Simulation summary

- BaBPO5 in #152: r2SCAN density ρ 4.18 g/cm3, formation energy with respect to competing phases -24 meV atom⁻¹, cohesive energy (E_coh) 6.13 eV per atom
- KNa3Li2Sb2 in #166: r2SCAN+rVV10 ΔEf -0.60 eV per atom
- GaVO4 in C2/m: HSE06 theoretical smallest valence-to-conduction band separation at the same k-point 3.80 eV
- KNa3Ga4Te8 in #9: r2SCAN+rVV10 magnetization M 0.00 μ_B/atom
- Li3Nb4O12 in #1: r2SCAN+rVV10 density ρ 4.57 g/cm3, formation energy with respect to competing phases 91 meV atom⁻¹, cohesive energy (E_coh) 6.17 eV per atom
- Cu2ZnGeTe4 in #82: r2SCAN+rVV10 incompressibility 57 GPa
- Si12O23 in C2: r2SCAN mean atomic volume 12.7 A^3/atom
- Be4N2S in #227: r2SCAN+rVV10 density ρ 2.68 g/cm3, formation energy with respect to competing phases 72 meV atom⁻¹, cohesive energy (E_coh) 5.21 eV per atom